At the DFT-r2SCAN level, SrIr<sub>2</sub>GeSi in I4mm, no. 107 shows a magnetic moment of 0.00 μB/atom.
According to r2SCAN, from the Fermi surface, Ca<sub>5</sub>Ga<sub>6</sub>As<sub>2</sub> in R-3m, no. 166 has a direction-averaged plasma frequency of 1.39 eV.